According to r²SCAN, N on O's site in β-Ga2O3 [C2/m] (on the 4i site with 3 Ga neighbours at a mean 1.87 Å) has a minimum N–O interatomic distance in charge state +1 of 1.53 Å, a N displacement from the ideal lattice site, charge state +1 of 0.58 Å, a minimum N–Ga interatomic distance in charge state 0 of 1.88 Å, a N displacement from the ideal lattice site, charge state 0 of 0.02 Å, a minimum N–Ga interatomic distance in charge state -1 of 1.80 Å and a N displacement from the ideal lattice site, charge state -1 of 0.05 Å.